Simulation summary

- Mo3Se2STe3, sheet: DFT (LDA) (remark: doubtful: the cell and its end members may not have kept one structure) ΔE_mix vs. isostructural 2D MoSeTe and 2D MoSTe -3.330 meV atom⁻¹
- Mo3SeS2Te3, ultrathin sheet: DFT-r2SCAN (remark: doubtful: the cell and its end members may not have kept one structure) ΔE_mix vs. isostructural 2D MoSeTe and 2D MoSTe -3.306 meV atom⁻¹